Task: estimate the r2SCAN result for MgZnPtO4 (Imma).
Answer: mean Mg Bader volume 4.4 Å^3, mean Zn Bader volume 11.0 Å^3, mean Pt Bader volume 12.5 Å^3 and mean O Bader volume 12.2 Å^3

Task: estimate the r2SCAN result for Ac2ScInO6 (P21/c).
Answer: mean Sc Bader volume 8.1 Å^3, mean In Bader volume 11.2 Å^3, mean Ac Bader volume 21.0 Å^3 and mean O Bader volume 13.6 Å^3

Q: What does r2SCAN give for YZn3Ga (I4mm)?
A: The mean Y Bader volume is 16.6 Å^3, the mean Zn Bader volume is 17.3 Å^3 and the mean Ga Bader volume is 20.3 Å^3.

Q: What does r2SCAN+rVV10 give for Rb2HgBr (Cmcm)?
A: The mean Rb Bader volume is 33.1 Å^3, the mean Hg Bader volume is 49.3 Å^3 and the mean Br Bader volume is 51.2 Å^3.

Task: estimate the r2SCAN result for CoPt2 (P-3m1).
Answer: mean Co Bader volume 10.4 Å^3 and mean Pt Bader volume 16.0 Å^3

Task: estimate the r2SCAN+rVV10 result for Tl2SrCl4 (P4122).
Answer: mean Tl Bader volume 32.1 Å^3, mean Sr Bader volume 18.8 Å^3 and mean Cl Bader volume 34.6 Å^3

Task: estimate the r2SCAN+rVV10 result for TlUTiTe5 (Pmma).
Answer: mean Tl Bader volume 33.5 Å^3, mean U Bader volume 21.7 Å^3, mean Ti Bader volume 10.9 Å^3 and mean Te Bader volume 37.5 Å^3

Task: estimate the r2SCAN+rVV10 result for AgPd2Te6 (C2/m).
Answer: mean Ag Bader volume 19.7 Å^3, mean Pd Bader volume 18.4 Å^3 and mean Te Bader volume 32.2 Å^3

Q: What does r2SCAN give for CsRbCeF6 (P-31c)?
A: The mean Cs Bader volume is 38.1 Å^3, the mean Rb Bader volume is 27.0 Å^3, the mean Ce Bader volume is 16.0 Å^3 and the mean F Bader volume is 19.2 Å^3.

Q: What does r2SCAN give for IrGe2 (C2/m)?
A: The mean Ir Bader volume is 19.4 Å^3 and the mean Ge Bader volume is 14.9 Å^3.

Task: estimate the r2SCAN result for LiTmSiO4 (Pnma).
Answer: mean Li Bader volume 3.2 Å^3, mean Tm Bader volume 12.5 Å^3, mean Si Bader volume 2.8 Å^3 and mean O Bader volume 15.7 Å^3

Q: What does r2SCAN give for Hf6PtBi (Pm-3)?
A: The mean Hf Bader volume is 18.1 Å^3, the mean Pt Bader volume is 29.5 Å^3 and the mean Bi Bader volume is 28.7 Å^3.

Task: estimate the r2SCAN+rVV10 result for C2H6Te2 (C2/c).
Answer: mean C Bader volume 12.3 Å^3, mean H Bader volume 6.3 Å^3 and mean Te Bader volume 38.1 Å^3

Task: estimate the r2SCAN result for Cr4Fe (C2/m).
Answer: mean Cr Bader volume 12.2 Å^3 and mean Fe Bader volume 13.4 Å^3

Q: What does r2SCAN+rVV10 give for Ta3TeCl7 (P-3m1)?
A: The mean Ta Bader volume is 13.7 Å^3, the mean Te Bader volume is 36.6 Å^3 and the mean Cl Bader volume is 25.5 Å^3.

Q: What does r2SCAN+U give for Zn3Co2Al4O12 (C2/m)?
A: The mean Zn Bader volume is 10.1 Å^3, the mean Co Bader volume is 7.3 Å^3, the mean Al Bader volume is 3.2 Å^3 and the mean O Bader volume is 11.6 Å^3.